Computed values

According to r2SCANh, the cesium silver chloride CsAgCl₃ (I4/mmm, #139) has a calculated least direct gap of 0.28 eV and a density of 4.03 g/cm³.
At the r2SCAN+rVV10 level, TlMn2CrO6 (P-1) shows a calculated least direct gap of 1.20 eV.
According to HSE, the cesium lithium aluminum chloride Cs₂Li₂Al₃Cl₁₃ (P1, #1) has a calculated least direct gap of 6.49 eV.
According to HSE, Li₃ScO₂(N₃)₂ (C2/m, #12) has a calculated least direct gap of 5.11 eV.
At the HSE level, KLiSiF₆ (P312, #149) shows a calculated least direct gap of 9.80 eV.
At the r2SCAN+rVV10 level, Cs2MnCrCl6 (I4/mmm) shows a calculated least direct gap of 0.99 eV.
At the HSE level, CaAl2ThO6 (R32) shows a calculated least direct gap of 6.76 eV, a density of 6.75 g/cm³ and an energy above competing phases of 47 meV/atom.
At the GGA-PBE level, the lead vanadium oxide Pb₅V₂O₁₀ (P1, #1) shows a calculated least direct gap of 2.47 eV.
At the r2SCAN+rVV10 level, the sodium nickel telluride Na₂NiTe₂ (C2/m, #12) shows a calculated least direct gap of 0.81 eV.
According to HSE, Ag2BaS2 (I4/mmm) has a calculated least direct gap of 2.07 eV.
According to HSE, BaLuCuTe₂S (Cmcm, #63) has a calculated least direct gap of 1.79 eV.
According to r2SCANh, the sodium lithium cadmium selenide NaLiCdSe₂ (P3m1, #156) has a calculated least direct gap of 2.21 eV, a density of 4.31 g/cm³ and an energy above competing phases of -25 meV/atom.